Calculated properties

* Cu3PO4 (space group P-3m1): r2SCANh atomic volume 11 Å3/atom
* ScCrO3 (space group Pnma): r2SCAN+U+rVV10, without spin-orbit coupling, averaged at 300 K, over all directions avg. mh* 4.93 m₀
* Cd5SeS4 (space group I-4m2), (100) surface: r2SCAN+rVV10 γ_surf 0.6 J/m2
* PrSnGe (space group Cmcm), (111) surface: r2SCAN (remark: on (111), next to Ge, Pr and Sn) r2SCAN N2* dissociation barrier 2.39 eV, dissociative adsorption barrier of gas-phase N2 (r2SCAN) 2.05 eV, r2SCAN final-state (FS) energy of N2 split into neighbouring adsorbates 0.46 eV, ETS(N2 dissociation, r²SCAN) 2.051 eV